At the r²SCAN with HSE06 band edges + a hydrogenic model with r²SCAN's band mass level, Si incorporated on the Ga sublattice in ordered Ga$_{0.875}$Al$_{0.125}$As [No. 216] (an ordered alloy, on the 4a site with 4 As neighbours at a mean 2.46 Å) (remark: spin-orbit coupling matters here, and is left out; this method missed its lab check) shows a trap level E$_t$ − E$_v$ (0/+) of 1.48 eV and a trap depth E$_c$ − E$_t$ (0/+) of 0.01 eV.

According to DD-RSH-CAM, an interstitial Fe atom in hafnium oxide (HfO$_2$) [No. 29] (remark: a lower state may be missing; less sure for a partly filled d or f shell; this method missed its lab check) has a trap level E$_t$ − E$_v$ (2-/0) of 6.06 eV and a trap depth E$_c$ − E$_t$ (2-/0) of 1.06 eV.

According to r²SCAN, a complex of W incorporated on the Hf sublattice and an interstitial H atom in ordered Hf$_{0.5}$Zr$_{0.5}$O$_2$ [No. 7] (net spin 1 μB at charge +2 and 2 μB at charge +1, in a metastable form at charge +2) (remark: the pair isn't bound at some charges; this method missed its lab check) has a trap level E$_t$ − E$_v$ (+/2+) of 2.40 eV and a trap depth E$_c$ − E$_t$ (+/2+) of 2.07 eV.

At the r²SCAN with HSE06 band edges level, an interstitial Si atom in ordered In$_{0.25}$Al$_{0.75}$As [No. 215] (an ordered alloy) (remark: a lower state may be missing; the guest may have taken a host atom's site; an unsure finite-size correction) shows a trap level E$_t$ − E$_v$ (2+/4+) of 0.34 eV and a trap depth E$_c$ − E$_t$ (2+/4+) of 1.81 eV.

According to DD-RSH-CAM, Re on Ga's site in GaAl7N8 [Cm] (an ordered alloy) (remark: spin-orbit coupling matters here, and is left out; less sure for a partly filled d or f shell) has a trap level E$_t$ − E$_v$ (3+/4+) of 0.41 eV, a trap depth E$_c$ − E$_t$ (3+/4+) of 5.57 eV, a trap level E$_t$ − E$_v$ (2+/3+) of 0.86 eV, a trap depth E$_c$ − E$_t$ (2+/3+) of 5.12 eV, a trap level E$_t$ − E$_v$ (+/2+) of 2.82 eV and a trap depth E$_c$ − E$_t$ (+/2+) of 3.17 eV.

According to G0W0 from r²SCAN + r²SCAN+rVV10 relaxation energies, Bi incorporated on the Al sublattice in ordered In$_{0.75}$Al$_{0.25}$As [No. 215] (an ordered alloy) (remark: spin-orbit coupling matters here, and is left out; not converged with the cell's size; not checked against measurements) has a trap level E$_t$ − E$_v$ (0/+) of 0.68 eV.

At the HSE level, Fe incorporated on the Ga sublattice in CuAu-type In$_{0.5}$Ga$_{0.5}$As (net spin 5 μB at charge 0 and 4 μB at charge -1) shows a trap level E$_t$ − E$_v$ (-/0) of 0.21 eV and a trap depth E$_c$ − E$_t$ (-/0) of 0.42 eV.

At the r²SCAN level, a complex of Ga incorporated on the In sublattice and a vacancy on the In sublattice in bixbyite In$_2$O$_3$ [No. 206] (on the In site with 6 O neighbours at a mean 2.18 Å and the In site with 6 O neighbours at a mean 2.19 Å, net spin 1 μB at charge -2 and 0 μB at charge -3, in a metastable form at charge -2) (remark: one charge is never the lowest (negative U); this method missed its lab check) shows a trap level E$_t$ − E$_v$ (3-/2-) of 1.08 eV and a trap depth E$_c$ − E$_t$ (3-/2-) of 0.59 eV.

According to HSE, As_ad on free-standing ML 2H-WSe$_2$ (remark: the same atoms are lower as another defect; a charge is only barely stable; such values missed their lab check) has a trap level E$_t$ − E$_v$ (0/+) of 0.14 eV, a trap depth E$_c$ − E$_t$ (0/+) of 1.94 eV, an ε(+1/0) vs. vacuum of -5.33 eV, a trap level E$_t$ − E$_v$ (-/0) of 2.06 eV, a trap depth E$_c$ − E$_t$ (-/0) of 0.02 eV and an ε(0/-1) vs. vacuum of -3.42 eV.

At the HISS level, a complex of Ge incorporated on the Al sublattice and a vacancy on the O sublattice in sapphire (Al$_2$O$_3$) (net spin 1 μB at charge +2 and 0 μB at charge +1) (remark: one charge is never the lowest (negative U); this method missed its lab check) shows a trap level E$_t$ − E$_v$ (+/2+) of 2.94 eV and a trap depth E$_c$ − E$_t$ (+/2+) of 6.51 eV.

At the r²SCAN level, an isolated Ir atom dissolved in borosilicate glass (B/Si = 4/15) (mean over cells' lowest sites) (remark: not checked against measurements; the glass is a bond-switching model; inside a band) shows a trap level E$_t$ − E$_v$ (2+/3+) of -0.86 eV.

According to DD-RSH-CAM, an interstitial Ag atom in corundum-type Ga$_2$O$_3$ (remark: a lower state may be missing; less sure for a partly filled d or f shell; the carriers may be the host's own; a charge may not be stable; the host's gap may be too wide; this method missed its lab check) has a trap level E$_t$ − E$_v$ (3+/4+) of 0.96 eV and a trap depth E$_c$ − E$_t$ (3+/4+) of 4.93 eV.

At the DD-RSH-CAM level, an interstitial N atom in ordered Ga$_{0.75}$Al$_{0.25}$P [No. 215] (an ordered alloy) (remark: a lower state may be missing; this method missed its lab check) shows a trap level E$_t$ − E$_v$ (-/0) of 1.37 eV and a trap depth E$_c$ − E$_t$ (-/0) of 1.01 eV.

According to DD-PBE0 on r²SCAN geometries, an excess Y atom in a SiC:H dielectric with 42% H (mean over cells' lowest sites) (remark: not checked against measurements; the glass is a bond-switching model; a charge between them is left out, as it didn't stay on the guest) has a trap level E$_t$ − E$_v$ (+/3+) of 0.50 eV.

According to r²SCAN, a complex of Ge incorporated on the Y sublattice and an interstitial H atom in C-type Y$_2$O$_3$ (in its lowest form at each charge) (remark: its two charges lie on unlike sites or axes; not checked against measurements) has a trap level E$_t$ − E$_v$ (0/2+) of 2.49 eV, a dε(+2/0)/dP, referenced to the VBM of 43 meV/GPa and a linear pressure coefficient of E$_{CBM}$ − ε(+2/0) of -16 meV/GPa.

At the DD-RSH-CAM level, an interstitial O atom in BiSbTe$_3$ [No. 10] (an ordered alloy) (remark: an unsure finite-size correction; a lower state may be missing; spin-orbit coupling matters here, and is left out; a charge may not be stable; this method missed its lab check) shows a trap level E$_t$ − E$_v$ (2-/0) of 0.27 eV and a trap depth E$_c$ − E$_t$ (2-/0) of 0.20 eV.

At the G0W0 from r²SCAN + r²SCAN relaxation energies level, Ru incorporated on the Al sublattice in ordered Ga$_{0.25}$Al$_{0.75}$P [No. 215] (an ordered alloy) (remark: less sure for a partly filled d or f shell; not converged with the cell's size; not checked against measurements) shows a trap level E$_t$ − E$_v$ (0/+) of 1.27 eV.

According to DD-PBE0 on r²SCAN geometries, an added germanium atom in sp²-hybridized amorphous BN (mean over cells' lowest sites) (remark: not checked against measurements; the glass is a bond-switching model; the guest binds to a flaw of the glass in some cells) has a trap level E$_t$ − E$_v$ (0/2+) of 1.71 eV.

At the HSE level, a vacancy on the N sublattice in c-BN (net spin 1 μB at charge 0 and 0 μB at charge -1) shows a trap level E$_t$ − E$_v$ (-/0) of 4.71 eV and a trap depth E$_c$ − E$_t$ (-/0) of 1.07 eV.

According to HISS, a complex of N incorporated on the C sublattice and a vacancy on the C sublattice in 4H-SiC (on the hexagonal site of C and the quasi-cubic site of C, net spin 0 μB at charge +3 and 1 μB at charge +2, in a metastable form at charge +2) (remark: the pair isn't bound at some charges; this method missed its lab check) has a trap level E$_t$ − E$_v$ (2+/3+) of 1.52 eV and a trap depth E$_c$ − E$_t$ (2+/3+) of 2.16 eV.

At the r²SCAN+rVV10 level, Zn_Hf point defect in suspended monolayer 1T-HfS$_2$ (remark: a carrier spreads over the cell; one charge is never the lowest in HSE06 (negative U); such values missed their lab check) shows a trap level E$_t$ − E$_v$ (-/0) of 0.89 eV, a trap depth E$_c$ − E$_t$ (-/0) of 0.74 eV, an ε(0/-1) vs. vacuum of -5.82 eV, a trap level E$_t$ − E$_v$ (2-/-) of 0.60 eV, a trap depth E$_c$ − E$_t$ (2-/-) of 1.02 eV and an ε(-1/-2) vs. vacuum of -6.11 eV.

According to DD-RSH-CAM, an interstitial Ru atom in cubic Sc$_2$O$_3$ [No. 206] (remark: a lower state may be missing; less sure for a partly filled d or f shell; the carriers may be the host's own; a charge may not be stable; the host's gap may be too wide; this method missed its lab check) has a trap level E$_t$ − E$_v$ (3+/4+) of 1.25 eV and a trap depth E$_c$ − E$_t$ (3+/4+) of 6.03 eV.

According to HSE, interstitial As in InAlP2 [P-4m2] (remark: a lower state may be missing; this method missed its lab check) has a trap level E$_t$ − E$_v$ (0/+) of 1.18 eV, a trap depth E$_c$ − E$_t$ (0/+) of 1.09 eV, a trap level E$_t$ − E$_v$ (-/0) of 1.55 eV and a trap depth E$_c$ − E$_t$ (-/0) of 0.71 eV.

At the DD-RSH-CAM level, Si incorporated on the O sublattice in rhombohedral perovskite LaAlO$_3$ (remark: r2SCAN misplaces the host's 4f levels; the host's gap may be too wide) shows a trap level E$_t$ − E$_v$ (2+/4+) of 4.15 eV, a trap depth E$_c$ − E$_t$ (2+/4+) of 2.27 eV, a trap level E$_t$ − E$_v$ (0/2+) of 4.41 eV and a trap depth E$_c$ − E$_t$ (0/2+) of 2.01 eV.

According to DD-r²SCAN, a complex of Ge incorporated on the Al sublattice and Mg incorporated on the Al sublattice in aluminum nitride (AlN) (in its lowest form at each charge) (remark: its two charges lie on unlike sites or axes; not checked against measurements) has a trap level E$_t$ − E$_v$ (0/+) of 0.70 eV, a dε(+1/0)/dP, referenced to the VBM of -5 meV/GPa and a linear pressure coefficient of E$_{CBM}$ − ε(+1/0) of 49 meV/GPa.

At the HSE level, a complex of an interstitial O atom and an interstitial O atom in β-Si$_3$N$_4$ (net spin 0 μB at charge 0 and 1 μB at charge -1, in a metastable form at charge 0) shows a trap level E$_t$ − E$_v$ (-/0) of 1.61 eV and a trap depth E$_c$ − E$_t$ (-/0) of 4.16 eV.

According to r²SCAN+rVV10 with HSE06 band edges, Mn incorporated on the Bi sublattice in rhombohedral Bi$_2$Se$_3$ [No. 166] (remark: spin-orbit coupling matters here, and is left out; less sure for a partly filled d or f shell; a charge may not be stable; this method missed its lab check) has a trap level E$_t$ − E$_v$ (0/+) of 0.02 eV, a trap depth E$_c$ − E$_t$ (0/+) of 0.79 eV, a trap level E$_t$ − E$_v$ (-/0) of 0.10 eV and a trap depth E$_c$ − E$_t$ (-/0) of 0.71 eV.

At the PBEsol on r²SCAN geometries level, a single Ag atom inserted into an amorphous SiCN:H network with 39 at.% H (mean over cells' lowest sites) (remark: not checked against measurements; the glass is a bond-switching model) shows a trap level E$_t$ − E$_v$ (-/+) of 1.69 eV.

At the HSE06 + a hydrogenic model with r²SCAN's band mass level, an interstitial Au atom in zinc indium gallium oxide (ZnInGaO$_4$) [No. 160] (remark: a lower state may be missing; spin-orbit coupling matters here, and is left out; less sure for a partly filled d or f shell; the host's gap may be too narrow; this method missed its lab check) shows a trap level E$_t$ − E$_v$ (0/+) of 3.03 eV and a trap depth E$_c$ − E$_t$ (0/+) of 0.03 eV.

At the r²SCAN+rVV10 level, Co_Hf point defect in suspended monolayer 1T-HfSe$_2$ (remark: such values missed their lab check) shows a trap level E$_t$ − E$_v$ (2-/-) of 1.03 eV, a trap depth E$_c$ − E$_t$ (2-/-) of -0.07 eV and an ε(-1/-2) vs. vacuum of -4.87 eV.

At the PBEsol on r²SCAN geometries level, an excess W atom in a SiC:H dielectric with 42% H (mean over cells' lowest sites) (remark: not checked against measurements; the glass is a bond-switching model; an electronic state is unsure; inside a band) shows a trap level E$_t$ − E$_v$ (+/2+) of -0.19 eV.

According to r²SCAN, a vacancy on the Ca sublattice in fluorite CaF$_2$ (net spin 1 μB at charge +1 and 0 μB at charge 0) (remark: this method missed its lab check) has a trap level E$_t$ − E$_v$ (0/+) of 0.15 eV and a trap depth E$_c$ − E$_t$ (0/+) of 7.89 eV.